According to Boltzmann equation in r2SCAN, with C's mass set to 3, CTeY2 (R-3m, #166) (temperature: 300, mass of: C, mass: 3.0) has a r²SCAN BTE mode-averaged phonon linewidth normalized by frequency at 300 K with mass substitution on one element of 1.53 %, a wave-like tunneling fraction of the lattice thermal conductivity at 300 K from the Boltzmann transport equation in r2SCAN with the mass of one element altered of 1.44 %, a four-phonon scattering fraction for heat-carrying modes at 300 K from the Boltzmann transport equation with r2SCAN and an altered atomic mass for one element of 9.4 % and a phonon mean free path at 50% cumulative lattice thermal conductivity at 300 K (BTE, r2SCAN, one element's mass changed) of 18.3 nm.
At the Boltzmann equation in r2SCAN level, Ca6O8Pb (Fm-3m, #225) shows a fractional contribution of intermode tunnelling to κ_ph at T = 300 K from the phonon Boltzmann equation in r2SCAN of 4.23 %, a ratio of maximum to minimum directional lattice thermal conductivity at 300 K from the Boltzmann transport equation with the r2SCAN functional of 1.00, a 300 K lattice thermal conductivity (LTC) in the lowest-κ direction from r2SCAN Boltzmann transport calculations of 7.67 W/(m K), a mean phonon Γ/ω at 300 K (r2SCAN BTE) of 1.88 % and a Tr(κ_L)/3 (r2SCAN, T = 300 K) of 7.67 W/(m K).